DFT-PBEsol predicts that Sr4NiPtCu2P4 (space group Imm2, orthorhombic) (ε_biax = -2% in the (001) plane) has a density of states within about 0.4 eV of the Fermi energy of 0.343 states/eV per atom, a strain energy per atom of 7.843 meV/atom and a mean in-plane normal stress in the tension-positive convention of -3.136 GPa.
r2SCAN+SOC predicts that LaInSi2 (space group P-3m1, trigonal) has a density of states within about 0.4 eV of the Fermi energy of 0.314 states/eV per atom.
r2SCAN+SOC predicts that AlB2-type yttrium diboride (space group P6/mmm, hexagonal) has a density of states within about 0.4 eV of the Fermi energy of 0.296 states/eV per atom, an isotropically averaged Drude plasma energy of 5.218 eV, an in-plane Drude plasma frequency of 5.406 eV, a Drude ħω_p (c-axis component) of 4.819 eV, an orientation-averaged ρλ product of 12.19 10⁻¹⁶ Ω m² and a basal-plane ρλ of 11.16 10⁻¹⁶ Ω m².
DFT-r2SCAN gives TaPt3 (space group Fmmm, orthorhombic) a density of states within about 0.4 eV of the Fermi energy of 0.399 states/eV per atom and a frequency of the highest optical mode at Γ in the computed cell of 182.8 cm-1.
DFT (LDA) predicts that TiBrCl2 (space group P1) has a density of states within about 0.4 eV of the Fermi energy of 0.608 states/eV per atom, a spin polarization near the Fermi level of 55.08 % and a maximum site-projected spin moment of 0.832 Bohr magnetons.
HSEsol+SOC predicts that ordered Ta0.5Nb0.5PtPd4 (space group C2/m, monoclinic) has a density of states within about 0.4 eV of the Fermi energy of 0.426 states/eV per atom.
HSE03 gives ordered PdAl0.75In1.25 (space group P-43m, cubic) a density of states within about 0.4 eV of the Fermi energy of 0.355 states/eV per atom.
HSEsol predicts that Ca3La3AlGa2Si3 (space group C2, monoclinic) has a density of states within about 0.4 eV of the Fermi energy of 0.380 states/eV per atom.
DFT-PBEsol predicts that Zr2GaN (space group C2/m, monoclinic) has a density of states within about 0.4 eV of the Fermi energy of 0.373 states/eV per atom.
DFT-r2SCAN predicts that CaMg3Ge8 (space group R-3m) has a density of states within about 0.4 eV of the Fermi energy of 0.183 states/eV per atom.
DFT-r2SCAN gives Co3NiSi8 (space group Pm-3m) (+4.5% biaxial strain in the (110) plane, other dimensions held) a density of states within about 0.4 eV of the Fermi energy of 0.312 states/eV per atom, a strain energy per atom of 62.40 meV/atom and a mean in-plane normal stress in the tension-positive convention of 15.78 GPa.
DFT-PBEsol gives Hf2ZrAu3Ag3Zn3 (space group Imm2, orthorhombic) a density of states within about 0.4 eV of the Fermi energy of 0.387 states/eV per atom, a frequency of the highest optical mode at Γ in the computed cell of 190.7 cm-1 and a HfAuAgZn–ZrAuAgZn mixing energy (F-43m endmembers as reference) of -0.423 meV/atom.
r2SCAN+rVV10 predicts that AuZn (space group Pmma, orthorhombic) has a density of states within about 0.4 eV of the Fermi energy of 0.220 states/eV per atom.
DFT-PBEsol gives HfNb3Ti2N6 (space group P3m1) (on the lattice of HfNb3V2N6) a density of states within about 0.4 eV of the Fermi energy of 0.338 states/eV per atom.
WC gives Sr2BeAs2 (space group Cmc21, orthorhombic) a density of states within about 0.4 eV of the Fermi energy of 0.092 states/eV per atom.
DFT-r2SCAN gives ordered TiGe0.25Si1.75 (space group P4mm, tetragonal) a density of states within about 0.4 eV of the Fermi energy of 0.707 states/eV per atom.
vdW-DF2 gives LaInSc2Te2 (space group P4mm, tetragonal) a density of states within about 0.4 eV of the Fermi energy of 1.157 states/eV per atom.
mBEEF gives Ta2TiCo9 (space group P-3m1, trigonal) (ε_biax = -1.5% in the (0001) plane) a density of states within about 0.4 eV of the Fermi energy of 0.700 states/eV per atom.
DFT-PBEsol gives Sc6AgAuIn4 (space group I4/mmm, tetragonal) a density of states within about 0.4 eV of the Fermi energy of 0.841 states/eV per atom, a polycrystalline shear modulus in the Voigt-Reuss-Hill approximation of 35.14 GPa, an isotropic Young's modulus in the Voigt–Reuss–Hill (VRH) scheme of 92.22 GPa, a single-crystal elastic constant C11 of 140.4 GPa, a single-crystal elastic constant C12 of 29.44 GPa and a single-crystal elastic constant C13 of 74.80 GPa.
WC predicts that BaTi2As2O (space group P4/mmm, tetragonal) has a density of states within about 0.4 eV of the Fermi energy of 0.587 states/eV per atom.
DFT-HSE06 gives TiNiGe (space group P-62m, hexagonal) a density of states within about 0.4 eV of the Fermi energy of 0.374 states/eV per atom, a polycrystalline shear modulus in the Voigt-Reuss-Hill approximation of 85.42 GPa, an isotropic Young's modulus in the Voigt–Reuss–Hill (VRH) scheme of 220.2 GPa, a single-crystal elastic constant C11 of 263.8 GPa, a single-crystal elastic constant C12 of 112.9 GPa and a single-crystal elastic constant C13 of 139.2 GPa.
DFT (LDA) predicts that Cd3AlB8 (space group P6/mmm, hexagonal) has a density of states within about 0.4 eV of the Fermi energy of 0.182 states/eV per atom.
DFT-HSE06 predicts that Ca2VNi2 (space group C2/m, monoclinic) has a density of states within about 0.4 eV of the Fermi energy of 0.377 states/eV per atom and a maximum site-projected spin moment of 2.463 Bohr magnetons.
DFT-PBEsol predicts that ordered CdS0.5Te0.25Se0.25 (space group I-4m2, tetragonal) has a density of states within about 0.4 eV of the Fermi energy of 0.295 states/eV per atom and a frequency of the highest optical mode at Γ in the computed cell of 255.5 cm-1.
r2SCAN+D3(BJ) predicts that ordered Hf0.5Zr0.5Se0.25STe0.75 (space group Pm, monoclinic) has a density of states within about 0.4 eV of the Fermi energy of 0.152 states/eV per atom and a frequency of the highest optical mode at Γ in the computed cell of 311.1 cm-1.
DFT-r2SCAN predicts that NbAgNi4 (space group F-43m, cubic) has a density of states within about 0.4 eV of the Fermi energy of 0.720 states/eV per atom, a polycrystalline shear modulus in the Voigt-Reuss-Hill approximation of 99.39 GPa, an isotropic Young's modulus in the Voigt–Reuss–Hill (VRH) scheme of 258.4 GPa, a single-crystal elastic constant C11 of 325.1 GPa, a single-crystal elastic constant C12 of 160.1 GPa and a single-crystal elastic constant C44 of 112.6 GPa.
DFT-PBEsol gives BaAgGe3 (space group Fmm2, orthorhombic) a density of states within about 0.4 eV of the Fermi energy of 0.279 states/eV per atom and a frequency of the highest optical mode at Γ in the computed cell of 204.7 cm-1.
BEEF-vdW gives In4AuAs5 (space group Imm2, orthorhombic) a density of states within about 0.4 eV of the Fermi energy of 0.443 states/eV per atom.
rSCAN predicts that Ta6CN5 (space group P-31m, trigonal) has a density of states within about 0.4 eV of the Fermi energy of 0.255 states/eV per atom.
DFT-HSE06 predicts that Y3Au3Ag3Al2Ga (space group Imm2) (+3.6% uniaxial strain along [001]) has a density of states within about 0.4 eV of the Fermi energy of 0.304 states/eV per atom.
DFT (LDA) predicts that B5N3AsP (space group Amm2, orthorhombic) has a density of states within about 0.4 eV of the Fermi energy of 0.138 states/eV per atom.
DFT-PBEsol gives ZrW3O8 (space group P1, triclinic) a density of states within about 0.4 eV of the Fermi energy of 0.406 states/eV per atom.